DFT results

Q: What does LDA on r2SCAN+rVV10 geometries give for a short-circuited TiN(111)/Al₀.₆₇Sc₀.₃₃N(0001)/TiN(111) capacitor with a wurtzite film and Ti-terminated electrodes (8 cation planes thick, ordered alloy with zigzag chains of the rarer cation, rock-salt TiN strained to fit the film, abrupt single-domain model, polarized from bottom to top, with one added N atom in the layer of cation plane 4 from the bottom, one per 55 Å², neutral cell) (remark: not checked against measurements; the electrode is strained by up to 5.6%)?
A: The nitrogen insertion energy referenced to N₂ at 0 K, uncorrected is 1.85 eV.